At the LAK on r2SCAN geometries level, a Ga atom (bonded to 4 O; to 5 O without the defect; 2.39 Å from the defect) at an O vacancy (charge 0; the missing O was bonded to 2 In, 1 Ga and 1 Zn; nearest metals In at 2.1 Å, Zn at 2.2 Å, In at 2.3 Å, Ga at 2.4 Å and Zn at 3.3 Å) in InGaZnO4 (amorphous) (remark: such values missed their lab check; a learned potential made the glass) shows a quadrupole coupling C_Q of ⁷¹Ga of 38.0 MHz.